formula, symmetry, method, remark, result
BaAg2Sn2, "I4/mmm, #139", r2SCAN meta-GGA, -, formation enthalpy -0.43 eV per atom
Na3PoF, "Pm-3m, #221", DFT-LDA, -, atomic volume 20.4 Å³/atom
GeO, "Pmn2_1, #31", r²SCAN+rVV10, without LO-TO splitting, highest Γ-point phonon frequency 619 cm^-1
LuZnPO, "R-3m, #166", HSE12, -, calculated VBM–CBM gap 2.03 eV